First-principles data

| Compound | Space group | Case | Theory | Remark | Result |
|---|---|---|---|---|---|
| InAl3P3As | Pmm2 | Ge substituting for P (site 3 of 3), 1 in 12 | HSE06 hybrid DFT | doubtful: it includes the strain energy of another functional's geometry | substitution energy 2.68 eV |
| CeCoGe | P4/nmm | (100) surface, 4.1 Å film | BEEF-vdW | doubtful: it includes the strain energy of another functional's geometry | surface energy 1.13 J/m2 |
| LaBiO2Te | I4mm, No. 107 | - | r2SCAN meta-GGA | - | lattice constant a 4.072 Å; lattice constant c 12.86 Å |
| TaPt4Zn3 | P4/mmm, No. 123 | Ga_Zn (site 2 of 2), 16.7% Ga | vdW-DF-cx | - | density of states within about 0.4 eV of the Fermi level 0.351 states/eV per atom |
| K3WS4(001) surface | I-43m, No. 217 | 7.6 Å film | WC | - | work function 3.04 eV |
| VTa2NbC4 | R-3m | (11-20) surface, 4.6 Å film | r2SCAN meta-GGA | - | density of states within about 0.2 eV of the Fermi level 0.538 states/eV per atom |
| TiTe5 | Cmcm, No. 63 | - | r2SCAN meta-GGA | - | calculated band gap 0.00 eV |
| ordered Ga0.625Al0.375Sb | Cm, No. 8 | - | DFT (PBEsol) | - | bulk modulus 53 GPa |
| Ag2ZnSnS4 | I-42m | As substituting for Sn, 1 in 4 | HSE06 hybrid DFT | - | calculated widest gap near the Fermi level 0.362 eV; calculated gap between filled and empty levels 0.000 eV |
| Pt7Cu | Fm-3m, No. 225 | Sn_Cu, 1 in 4 | PET-OMat-S (machine-learned potential) | - | substitution energy -0.82 eV |
| Sn5Ge4Si3 | Cm, No. 8 | Tl_Sn (next to 1 Ge and 3 Sn), 1 in 15 | DFT (PBEsol) | - | density of states within about 0.4 eV of the Fermi level 0.200 states/eV per atom |
| VSn3S6Se2 | P2/m | Pb substituting for Sn (site 2 of 3), 1 in 6 | PBEsol+DMFT | - | largest lasting moment of a d shell in the paramagnet 0.813 μB; largest instantaneous moment of a d shell 1.903 μB |
| Zr3Co2PdAl3 | P31m, No. 157 | Pd_Zr⁰, 27-atom cell | r2SCAN meta-GGA | - | mean outward shift of the defect site's first shell of neighbours -0.075 Å; largest shift of a host atom 0.508 Å |
| Fe2CuAl3 | - | (110) film, about 8 Å thick, with Ag for the outermost Cu | HSE06 hybrid DFT | - | density of states within about 0.2 eV of the Fermi level 0.198 states/eV per atom; spin polarisation near the Fermi level 23.81 %; largest spin moment on one atom 2.860 μB |
| LaRu2SiAs | I4mm | (100) surface, 10.5 Å film | SG4 | - | density of states within about 0.2 eV of the Fermi level 0.561 states/eV per atom |
| HoVO4(110) surface | I41/amd, No. 141 | 10.0 Å film | HSE06 hybrid DFT | - | ionization potential 8.65 eV |